Calculated properties

Crystal & System & Method & Remark & Result \\
\hline
hydroxylated (0001) surface of wurtzite ZnO with 5.6 bridging OH groups per nm² & band of the rock of CH3 bonded to Si (the 3rd highest in wavenumber of 3 such; one mode per cell) at the reacting site after the step O-H* + SiMe3(NMe2) → O-SiMe3* + HNMe2, 1.1 nm² supercell & r²SCAN+rVV10 & such values missed their lab check in r2SCAN+rVV10; the slab has an unscreened polarization field; the product may have lower forms & ν̃_harm 653 cm^-1; vibrational wavenumber in the harmonic approximation with hydrogen exchanged for deuterium 490 cm^-1 \\
non-crystalline In–Ga–Zn oxide with [In]:[Ga]:[Zn] = 3:2:1 & In atom (bonded to 6 O at 2.13 to 2.40 Å), quenched, defect-free, sample ID 7 & r²SCAN with semicore states & such values missed their lab check, which had only other elements; a learned potential made the glass & ¹¹⁵In nuclear quadrupole coupling constant (C_Q) 135 MHz \\
gas-phase protolysis Pt(CH3)2CpI + HI → Pt(CH3)CpI2 + CH4 & - & ωB97M-V//ωB97X-D3(BJ) & - & Eckart κ(T) for the highest transition state at T = 100 °C 2; Eckart κ(T) for the highest transition state at T = 200 °C 1.5; Eckart κ(T) for the highest transition state at T = 300 °C 1.3; Eckart κ(T) for the highest transition state at T = 400 °C 1.2 \\
reaction TiF4* → TiF3* + F* on Al-terminated γ-TiAl(110) precovered with 17.5 Al per nm² & 1.37 nm² surface supercell & optB88-vdW//rev-vdW-DF2 & the same calculation in rev-vdW-DF2 missed its lab check on clean surfaces' barriers; the saddle has no imaginary mode on a rigid slab & E$_a$ from the adsorbed reactant 0.72 eV; E$_a$,app (from the gas-phase reactant) -1.03 eV; E$_{TS}$(covered) − E$_{TS}$(clean), both relative to the gas phase 0.55 eV \\